Computed values

We ran r2SCAN+rVV10 on polar Pca2₁ ZrO2 with cation-site fractions of 6.25% Ba and 12.5% Nb (zero external stress, random alloy modelled by one Zr26Nb4Ba2O64 SQS) and found that its mean BEC of Nb is 6.25 e, its mean BEC of Zr is 5.43 e, its mean BEC of Ba is 2.88 e and its mean BEC of O is -2.69 e.